Ba2LaGaTeSe4 (Ima2), (010) surface
functional: DFT-r2SCAN
ionization energy: 4.57 eV

(0001) rhombohedral Th4CSe3 surface (R-3m)
functional: DFT-r2SCAN
surface energy σ: 1.23 J/m^2

orthorhombic Mo3C2 (Fddd)
functional: DFT-r2SCAN
K0: 273 GPa

NiPd3O4 (Pmna)
functional: r²SCAN+U
ΔEf: -0.76 eV atom⁻¹

tetragonal K2TiMoO6 (I4mm)
functional: DFT-r2SCAN
volume per atom: 12.5 Å3/atom

ZnGa2GeN4 (I-4), temperature: 300
functional: DFT-r2SCAN
c-axis lattice thermal conductivity at 300 K from the Boltzmann transport equation with r2SCAN: 85.82 W/(m·K)
lattice thermal conductivity enhancement on isotopic purification at 300 K (r2SCAN): 12.3 %

cubic Hf2Ir (Fd-3m)
functional: DFT-r2SCAN
second-largest principal plasma energy ħω_p as a fraction of the largest: 1
solar absorptivity of a planar surface: 45 %
visible light transmittance of a film 10 nm thick: 24 %
plasmonic quality factor −ε1/ε2 at 633 nm: 0.00
spectral reflectance at 633 nm: 55 %
polarised reflectance contrast ΔR at 633 nm: 0 points

tetragonal Ti3NbCu2 (P4mm)
functional: DFT-r2SCAN
volume per atom: 15.4 Å3/atom

rhombohedral ScSnS3 (R-3)
functional: r²SCAN+rVV10
volume per atom: 24.4 Å3/atom

monoclinic Cd3Ga2Si2As2P2S4 (P2)
functional: DFT-r2SCAN
net magnetic moment μ: 0.00 Bohr magnetons per atom

Zr3Ni3Sb4 (I-43d)
functional: DFT-r2SCAN
K0: 128 GPa

Cu2Ta4O11 (C2/c)
functional: DFT-PBEsol
elastic shear modulus: 58 GPa
elastic modulus (E): 159 GPa

tungsten aluminum boride MAB phase
functional: DFT-r2SCAN
ρ: 10.64 g/cm³
signed distance to the hull of all other phases (positive above): -20 meV atom⁻¹
cohesive energy per atom: 6.24 eV atom⁻¹
total DOS at the Fermi energy: 0.19 per eV per atom

Cu3Ge15O26 (P1), (001) surface
functional: DFT-r2SCAN
surface energy σ: 0.22 J/m^2

K3CuO2 (P41212)
functional: r²SCAN+U
ρ: 2.90 g/cm³
signed distance to the hull of all other phases (positive above): 8 meV atom⁻¹

monoclinic Ba2CaFeMo2O9 (Pc)
functional: DFT-r2SCAN
theoretical band gap Eg: 0.00 eV

orthorhombic TiTa2SbTe6 (Fmm2)
functional: r²SCAN+rVV10
ΔEf: -0.47 eV atom⁻¹

orthorhombic CoNi2Si6 (Immm)
functional: DFT-PBEsol
ρ(300 K): 6.9 micro-ohm cm

trigonal DySi3O (P-3m1), temperature: 300
functional: r²SCAN+rVV10
largest eigenvalue of κ_lat (r2SCAN, phonon BTE, T = 300 K): 24.62 W/(m·K)
κL (avg., isotopically pure, 300 K, r2SCAN-BTE): 18.71 W/(m·K)
four-phonon contribution to the total scattering rate of heat-carrying phonons at 300 K (BTE, r2SCAN): 4.4 %
Λ at κ_cum/κL = 0.5 (r2SCAN phonon BTE, 300 K): 44.9 nm
lattice thermal conductivity along the a axis at 300 K from the Boltzmann transport equation with r2SCAN: 24.62 W/(m·K)
BTE-calculated b-direction phonon thermal conductivity κph at 300 K in r2SCAN: 24.62 W/(m·K)

NaVO3 (R3c), (10-14) surface
functional: r²SCAN+rVV10
surface energy σ: 0.69 J/m^2

monoclinic Cu2NiTiO4 (C2/c)
functional: r²SCAN+U
K0: 157 GPa

Ga8Bi3Sb5 (Pm)
functional: r²SCAN+rVV10
K0: 51 GPa

orthorhombic LaBi2 (Pnnm)
functional: r²SCAN+rVV10
elastic shear modulus: 24 GPa
elastic modulus (E): 64 GPa

orthorhombic MgZn4S5 (Imm2)
functional: r²SCAN+rVV10
ρ: 3.71 g/cm³
signed distance to the hull of all other phases (positive above): 20 meV atom⁻¹
cohesive energy per atom: 3.49 eV atom⁻¹

orthorhombic lutetium manganite (LuMnO3) (Pnma)
functional: r²SCAN+U
theoretical Kane parameter Ep for the transition across the lowest direct bandgap: 0.00 eV
theoretical absorption onset offset E_onset − Eg: 0.79 eV
birefringence at 589 nm: 0.055
n(589 nm): 2.58

hexagonal CsMo3S3 (P63/m)
functional: DFT-r2SCAN
net magnetic moment μ: 0.00 Bohr magnetons per atom

trigonal barium digermanide (BaGe2) (P-3m1), (11-22)-oriented surface
functional: DFT-r2SCAN
workfunction: 2.97 eV

tetragonal Ag2ZnGeTe4 (I-4), temperature: 600, bands: hse06, carriers: electrons, doping: 19
functional: perturbation theory (r²SCAN)
optical dielectric constant (AMSET input): 11.8

monoclinic Ga3BN2 (P21/c)
functional: DFT-HSE06
ρ: 4.53 g/cm³
signed distance to the hull of all other phases (positive above): 539 meV atom⁻¹

tetragonal Co7Ni8Ga (P4/mmm)
functional: DFT-PBEsol
mean spin polarisation of the phonon-limited current: 81 %
highest spin polarisation of the phonon-limited conductivity along any direction: 87 %
unsigned mean current spin polarisation with phonon scattering alone: 81 %
electrical resistivity due to phonon scattering at 300 K along the least resistive direction: 4.88 micro-ohm cm

tetragonal Th2SnGeTe2 (P4/nmm)
functional: DFT-r2SCAN
ΔEf: -1.11 eV atom⁻¹

tetragonal Ti2Ge (I4/mmm)
functional: linear response in r²SCAN
EPC constant λ calculated with r2SCAN: 0.75